Simulation summary

According to AM05, In2AlGaSe4 [P1] has a theoretical smallest valence-to-conduction band gap at the same k-point of 0.777 eV.

According to mBJ, BaSrLaBiO6 [Cm] (on the lattice of BaSrLaTaO6) (remark: doubtful) has a directionally averaged hole effective mass (harmonic mean) of 1.129 mₑ.

At the PET-OMat-S+D3(BJ) (machine-learned potential) level, Sc5YN6 [P4/mmm] shows a lowest zone-center optical phonon frequency (negative if imaginary) of 119.4 cm-1.

At the SevenNet-0 (machine-learned potential) level, Nb5Mo3 [P4/mmm] (at a pressure of 5 GPa) shows a volume of 17.0 Å^3/atom.

At the r2SCAN+D3(BJ) level, AlVSe4 [P2/m] shows a volume of 21.3 Å^3/atom.

At the r²SCAN level, Pd20AgAu3 [I4/mmm] shows an average DOS within approximately ±0.4 eV of the Fermi level of 1.384 states/eV per atom.

At the OFR2 level, Ta3SBr7 [Cm] ([010] axis strained uniaxially by -3%) shows a reflectance R at λ = 589 nm of 26.10 %, a real part of the complex refractive index at 589 nm of 3.058, an optical constant k at λ = 589 nm of 0.287, a real part of the complex refractive index at 193 nm of 2.593 and an optical constant k at λ = 193 nm of 1.370.

At the vdW-DF3-opt1 level, C28F14S2 [P-1] (remark: doubtful) shows an electron effective mass of 6.89 mₑ.

At the LDA level, Nb6AlGa [Pm-3] shows an average DOS within approximately ±0.2 eV of the Fermi level of 1.480 states/eV per atom.

At the PBEsol level, Ta4AuC2P [P-6m2] shows a formation energy from the elements of -0.67 eV atom⁻¹.

At the PBEsol level, SrCa2Ni9 [R-3m] (remark: doubtful: the average over energy may be far from the value at the Fermi level itself, and can even change the other way) shows an average DOS within approximately ±0.4 eV of the Fermi level of 1.128 states/eV per atom.

At the MACE-MPA-0 (machine-learned potential) level, 4H-SiC (sheared by +3% between the [1-100] and [11-20] axes) shows a strain energy Es of 4.719 meV atom⁻¹ and a shearing stress of 4.774 GPa.

At the PBEsol level, TaNbRu2Cu4 [Pmm2] ([001] axis strained uniaxially by -2%) shows a volume of 13.4 Å^3/atom.

According to SevenNet-l3i5 (machine-learned potential), Ir7NiGe4 [C2/m] has a formation energy from the elements of -0.13 eV atom⁻¹.

At the PET-OMat-S (machine-learned potential) level, BiTe [Fm-3m] ((001) biaxial strain, ε = -0.75%) shows a strain energy Es of 0.980 meV atom⁻¹ and a ⟨σ∥⟩ (tension positive) of -0.640 GPa.

According to HSE06, Al5Ga3N4As4 [Cm] has an average DOS within approximately ±0.4 eV of the Fermi level of 0.059 states/eV per atom.

At the HSE06+D3(BJ) level, CaS2C2O6F6 [R-3] (biaxially strained by +2.4% in the (0001) plane, cell otherwise fixed) shows a theoretical band gap Eg of 8.51 eV.

At the PET-OMAD-S (machine-learned potential) level, BaCd2P2 [P-3m1] (+1.5% biaxial strain in the (11-20) plane) shows a lowest zone-center optical phonon frequency (negative if imaginary) of 64.54 cm-1.

At the r²SCAN level, Rb2PbCl4 [C2/m] shows a directionally averaged hole effective mass (harmonic mean) of 2.068 mₑ.

At the GW (G0W0 from PBEsol) level, Ga2AlPAs2 [Imm2] ((010) biaxial strain, ε = -3%) shows a theoretical smallest valence-to-conduction band gap at the same k-point of 1.693 eV.

According to r2SCAN+rVV10, alpha-NiMoO4 [C2/m] ((100) biaxial strain, ε = +1.6%) (remark: doubtful) has a directionally averaged hole effective mass (harmonic mean) of 3.773 mₑ.

At the LDA level, MgMnSi [P4/nmm] (+2.4% uniaxial strain along [001], other dimensions held) shows a theoretical band gap Eg of 0.00 eV.

At the HSE06 level, Sn3Pb3S2Te4 [Pm] (+1% uniaxial strain along [100]) shows a length of lattice vector a of 7.744 Å, a lattice parameter b of 4.408 Å, a length of lattice vector c of 10.99 Å, a volumetric mass density of 6.870 g/cm^3, a mean nearest-neighbour distance of 2.909 Å and a smallest first-neighbour distance of tin of 2.677 Å.

According to r²SCAN, BaLa2Nb2O9 [I4/mmm] has a volume of 14.2 Å^3/atom.